{"formula": "loss of one Cl atom from adsorbed MoO2Cl2 to the Mo(110) surface, leaving MoO2Cl* and Cl*, at a chlorine precoverage of 8.0 atoms per nm²", "case": "slab area 1.12 × 10⁻¹⁴ cm² per cell", "xc": "harmonic transition-state theory on RPBE//rev-vdW-DF2", "remark": "the layer rearranges into a higher form than its reference, and a lower one may exist; may be too fast, as any rise to the separated fragments isn't counted", "common logarithm of the reaction probability per surface collision from the gas phase at 300 °C, layer blocking not included": -21.3}